First-principles data

MnCoNi2 [P4/mmm] by rSCAN -> magnetization M 1.62 μB/atom